DFT results

| formula | system | method | remark | result |
|---|---|---|---|---|
| bare TiN(100) slab | reaction Mo(CO)6 → Mo(CO)5* + CO* at a full inhibitor layer of pivalic acid (bound by tBuCOOH → C5H9O2* + ½ H2; 3.9 per nm²), less one molecule per cell,, 1.78 nm² supercell, gas pressure 10 Pa | transition-state theory on rev-vdW-DF2//r2SCAN+rVV10 | not checked against measurements; with estimated vibrations | log10 of the reactive sticking probability at 250 °C -32.7 |
| amorphous HfO2 with 6.7 OH per nm² | tetraisopropoxohafnium adsorbed on a full inhibitor layer of (dimethylamino)trimethylsilane (bound by SiMe3(NMe2) + H* → SiC3H9* + C2H7N; 2.5 per nm²), less one molecule per cell,, 1.19 nm² cell, gas at 10 Pa | transition-state theory on HSE06-D3(BJ)//r2SCAN+rVV10 | not checked against measurements; one patch of a glass that a learned potential made; with estimated vibrations | log10(θ) at adsorption-desorption equilibrium for the intact molecule, 250 °C, reactions ignored -3.3 |
| a-SiO2 slab with 4.1 surface OH per nm² | H2 adsorbed on a full inhibitor layer of dichlorodimethylsilane (bound by SiMe2Cl2 + H* → SiC2H6Cl* + HCl; 2.8 per nm²), in-plane cell area 1.45 nm² | transition-state theory on rev-vdW-DF2//r2SCAN+rVV10 | r2SCAN+rVV10 missed its lab check on layers' densities and losses; one patch of a glass that a learned potential made; the slab has a lower form | log10 of the molecular desorption rate constant in s⁻¹ at 150 °C 12.8; log10 of the molecular desorption rate constant in s⁻¹ at 250 °C 12.8; log10 of the molecular desorption rate constant in s⁻¹ at 350 °C 12.8; log10 of the molecular desorption rate constant in s⁻¹ at 450 °C 12.7 |
| bare Cu(111) slab | reaction Hf(NMe2)4 → C8H23HfN4* + H* (by C-H scission; Hf(NMe2)4 = tetrakis(dimethylamido)hafnium) at a full inhibitor layer of octylphosphonic acid (bound by OctPO3H2 → PC8H18O3* + ½ H2; 5.4 per nm²), 1.48 nm² supercell, gas pressure 10 Pa | transition-state theory on optB88-vdW//r2SCAN+rVV10 | not checked against measurements; a structure isn't fully relaxed; a surface atom is drawn up, over an unknown barrier; from a constrained structure, not a true saddle; its electronic state is in doubt; the inhibitors move aside, over an unknown barrier; with estimated vibrations | decadic logarithm of the rate coefficient in s⁻¹ for reaction out of the adsorbed state at 250 °C -37.8 |
| bare W(110) slab | reaction MoCp2H2 → MoH(C5H5)2* + H* (MoCp2H2 = bis(cyclopentadienyl)dihydridomolybdenum) at a full inhibitor layer of aniline (bound by aniline → C6H6N* + ½ H2; 2.7 per nm²), less one molecule per cell,, 1.48 nm² supercell, gas pressure 10 Pa | transition-state theory on r2SCAN+rVV10 | not checked against measurements; assumes that the H is carried off; from a constrained structure, not a true saddle; other bonds change too; with estimated vibrations | lg(r_net / s⁻¹) per site, competing pathways excluded, T = 150 °C 4.2; lg(r_net / s⁻¹) per site, competing pathways excluded, T = 250 °C 4.2; lg(r_net / s⁻¹) per site, competing pathways excluded, T = 350 °C 4.1 |